Simulation summary

Calculations on a C atom (in a molecule with no bond to the surface; bonded to 2 H and 2 C; 0.4 Å below the adsorbate-free surface's top heavy atom) of intact adsorbed BuSH on amorphous SiO<sub>2</sub> surface at a coverage of 4.1 OH per nm² (areal coverage of 0.69 per square nanometer) with r2SCAN ΔSCF on r2SCAN+rVV10 geometries (remark: its lab check passed, but had no case like this; one small patch, and a learned potential made the glass; the surface is metastable, as it has a lower form) yield a core-level C 1s binding energy (from the vacuum level of the adsorbate-free surface, calibrated to one measured line) of 290.36 eV.